Calculated properties

ScMnPt₆ (P4/mmm)
functional: r2SCAN
magnitude of the Mn quadrupole coupling constant: 0.595 MHz
highest NQR transition frequency for Mn: 0.178 MHz

Mn₃Cr₂Ti(PO₄)₆ (P1)
functional: r2SCAN+U
single-crystal elastic constant C11: 198 GPa
single-crystal elastic constant C12: 106 GPa
single-crystal elastic constant C13: 93.7 GPa
single-crystal elastic constant C22: 210 GPa
single-crystal elastic constant C23: 122 GPa
single-crystal elastic constant C33: 224 GPa

La₂Ge₂Te (R3̄m)
functional: r2SCAN+rVV10
single-crystal elastic constant C11: 92.3 GPa
single-crystal elastic constant C12: 54.2 GPa
single-crystal elastic constant C13: 42.0 GPa
single-crystal elastic constant C33: 109 GPa
single-crystal elastic constant C44: 43.5 GPa
single-crystal elastic constant C14: -17.4 GPa

Ba₄SrB₃N₆ (Im3̄m)
functional: r2SCAN
distance between the nearest boron and nitrogen atoms: 1.36 Å
distance between the nearest strontium and nitrogen atoms: 2.65 Å
distance between the nearest barium and nitrogen atoms: 2.90 Å

MnPdRhS₄ (Imma)
functional: r2SCAN
local magnetic moment on Mn: 3.22 Bohr magnetons
local magnetic moment on Pd: -0.28 Bohr magnetons
local magnetic moment on Rh: -0.06 Bohr magnetons

Ni(IO3)2·2H2O (Pbca)
functional: r2SCAN+rVV10
occupation n_2p per O atom: 4.9
barycentre of the filled part of the O 2p band referenced to the valence band edge E_v: -3.74 eV

FeCoSb₄ (P2/m)
functional: r2SCAN
Fe-projected spin moment magnitude from a calculation with spin-orbit coupling: 1.23 Bohr magnetons
Co-projected spin moment magnitude from a calculation with spin-orbit coupling: 0.94 Bohr magnetons
net spin moment μ_S from a spin-orbit calculation: 0.12 μB per formula unit

Ca₈PdAu₅ (I4̄)
functional: r2SCAN
single-crystal elastic constant C16: 0.3 GPa